{"compound": "gaseous CoF4⁺", "system": "septet, cation of: cobalt tetrafluoride", "method": "ωB97M-V//ωB97X-D3(BJ)", "remark": "the quintet is spin-contaminated, so the true gap may differ much; a ground state's spin is unsure", "electronic energy at spin multiplicity 5 referenced to multiplicity 7 [eV]": 0.10}
{"compound": "gaseous CrI⁻", "system": "septet, anion of: chromium monoiodide", "method": "B2GP-PLYP-D3(BJ)//ωB97X-D3(BJ)", "remark": "the quintet is spin-contaminated, so the true gap may differ much; a ground state's spin is unsure", "electronic energy at spin multiplicity 5 referenced to multiplicity 7 [eV]": 0.29}
{"compound": "gaseous Mn(O2CH)2⁻", "system": "septet, anion of: bis(formato)manganese", "method": "B2GP-PLYP-D3(BJ)//ωB97X-D3(BJ)", "remark": "a ground state's spin is unsure", "electronic energy at spin multiplicity 5 referenced to multiplicity 7 [eV]": 0.19}